r2SCAN+rVV10 predicts that the reaction Co(CO)2* + H2 → CoH(CO)2* + H* (with that H on an atom that held the fragment) on methylated amorphous SiO2 (a model of SiOCH), with 2.8 Si-CH3 and 1.4 OH per nm², carrying the product of O-H* + CoCp(CO)2 → O-Co(CO)2* + CpH (1.45 nm² cell) (remark: one patch of a glass that a learned potential made; the slab may have a lower form) has a Bader charge of the reacting O atom at the transition state of -1.41 e and a Bader charge of the reacting Co atom at the transition state of 0.75 e.